First-principles data

DFT (r2SCAN) run on Ir3S8 (R-3) finished: density of states within about 0.4 eV of the Fermi level = 0.229 states/eV per atom
mBEEF run on Ra2CaPtO6 (Fm-3m), N substituting for O, 1 in 24 finished: density of states within about 0.4 eV of the Fermi level = 0.648 states/eV per atom
DFT (r2SCAN) run on cubic W-Ir compound WIr₃ (Pm3̄m), neutral vacancy on the iridium sublattice (V_Ir), 32-atom host supercell finished: density of states within about 0.4 eV of the Fermi level = 0.642 states/eV per atom
DFT (r2SCAN) run on Sc2AsSb (P63/mmc), neutral As-on-Sb antisite, 32-atom cell (remark: doubtful) finished: density of states within about 0.4 eV of the Fermi level = 0.191 states/eV per atom
DFT (PBEsol) run on hexagonal Ta-Pd-Al compound Ta₂PdAl₃ (P6₃/mmc) finished: density of states within about 0.4 eV of the Fermi level = 0.389 states/eV per atom
DFT (r2SCAN) run on monoclinic Pd-Ag-Hg compound Pd₃Ag₂Hg₂ (C2/c) finished: density of states within about 0.4 eV of the Fermi level = 0.304 states/eV per atom
optB88-vdW run on orthorhombic Sc₃Ni₄Ge₂Si₂ (Immm), copper replacing nickel (Cu_Ni), x_Cu = 25% finished: density of states within about 0.4 eV of the Fermi level = 0.511 states/eV per atom
BEEF-vdW run on tetragonal CeRu₂Ge₂ (cerium ruthenium germanide) (I4/mmm), neutral antisite germanium on the ruthenium sublattice (Ge_Ru), 25-atom host supercell finished: density of states within about 0.4 eV of the Fermi level = 1.408 states/eV per atom, spin polarisation near the Fermi level = 29.47 %, net spin moment of the cell = 3.229 μB, largest spin moment on one atom = 0.719 μB
DFT (r2SCAN) run on cubic Nb-W-Al compound Nb₆WAl (Pm3̄), neutral vacancy on the tungsten sublattice (V_W), 32-atom host supercell finished: density of states within about 0.4 eV of the Fermi level = 0.902 states/eV per atom
DFT-LDA run on tetragonal MnCoFe₂Pd₆Ni₆ (I4mm) finished: density of states within about 0.4 eV of the Fermi level = 1.080 states/eV per atom, spin polarisation near the Fermi level = -53.99 %, largest spin moment on one atom = 3.502 μB
GAM run on rhombohedral Ti₃Mo₂Al₂C₃ (titanium molybdenum aluminum carbide) (R3m), neutral vacancy on the aluminum sublattice (V_Al) (next to 6 Al and 6 Ti), 40-atom host supercell finished: density of states within about 0.4 eV of the Fermi level = 0.558 states/eV per atom
HISS run on monoclinic ordered Hf₀.₅Zr₁.₅TaN₃ (Cm) finished: density of states within about 0.4 eV of the Fermi level = 0.265 states/eV per atom
DFT (r2SCAN) run on Cu2HfAs2 (P-3m1) finished: density of states within about 0.4 eV of the Fermi level = 0.163 states/eV per atom
MS1 run on rhombohedral Al₄N₂PAs (R3m) finished: density of states within about 0.4 eV of the Fermi level = 0.075 states/eV per atom
MS0 run on trigonal Ge₂Te₃ (P3̄1m) finished: density of states within about 0.4 eV of the Fermi level = 0.394 states/eV per atom
DFT (PBEsol) run on tetragonal CuMn₄GaSe₈ (copper manganese gallium selenide) (I4̄m2), neutral interstitial nitrogen (Nᵢ), 28-atom host supercell finished: density of states within about 0.4 eV of the Fermi level = 0.632 states/eV per atom, spin polarisation near the Fermi level = -9.62 %, net spin moment of the cell = 26.12 μB, largest spin moment on one atom = 3.475 μB
DFT-LDA run on hexagonal Ti-Ni-Al compound TiNi₂Al (P6₃/mmc), neutral antisite nickel on the titanium sublattice (Ni_Ti), 32-atom host supercell finished: density of states within about 0.4 eV of the Fermi level = 0.706 states/eV per atom
hybrid DFT (HSE06) run on orthorhombic La-Zn-Ga compound LaZn₅Ga₂ (Immm), tin replacing gallium (Sn_Ga), 1-in-8 replacement finished: density of states within about 0.4 eV of the Fermi level = 0.223 states/eV per atom
hybrid DFT (HSE06) run on cubic ordered Na₀.₆₂₅Li₀.₃₇₅ (Im3̄m) finished: density of states within about 0.4 eV of the Fermi level = 0.421 states/eV per atom
DFT (r2SCAN) run on NaCl-type YbAs, titanium replacing ytterbium (Ti_Yb), 1-in-16 replacement (remark: doubtful) finished: density of states within about 0.4 eV of the Fermi level = 4.912 states/eV per atom
r²SCAN+rVV10 run on tetragonal Nb₂FeB₂ (niobium iron boride) (P4/mbm) finished: density of states within about 0.4 eV of the Fermi level = 0.355 states/eV per atom, spin polarisation near the Fermi level = 7.87 %, largest spin moment on one atom = 2.308 μB
optB88-vdW run on orthorhombic Au-Cu compound Au₅Cu₃ (Cmmm) finished: density of states within about 0.4 eV of the Fermi level = 0.278 states/eV per atom
GAM run on monoclinic Mg-Y-Cu compound Mg₂YCu₉ (C2/m), neutral antisite copper on the magnesium sublattice (Cu_Mg), 36-atom host supercell finished: density of states within about 0.4 eV of the Fermi level = 0.410 states/eV per atom
DFT (r2SCAN) run on tetragonal Ca-Ir-Sn compound Ca₃Ir₄Sn₄ (I4̄2m), cadmium replacing tin (Cd_Sn), 1-in-12 replacement finished: density of states within about 0.4 eV of the Fermi level = 0.455 states/eV per atom